DFT results

When the etch step (*Si)2(*SiF)SiF → (*Si)2SiF2 + *Si (F moving from its neighbour; once the site has reacted with 1 F2) on dimer-reconstructed clean (100) surface of silicon, p(2×2) with buckled dimers (1.18 nm² slab cell) is calculated with transition-state theory on r2SCAN+rVV10 (remark: this method missed its lab check on barriers), the log10 of the rate constant of crossing the barrier in s⁻¹ (25 °C) is -19.2, the log10 of the rate constant of crossing the barrier in s⁻¹ (250 °C) is -5.3 and the log10 of the rate constant of crossing the barrier in s⁻¹ (600 °C) is 2.1.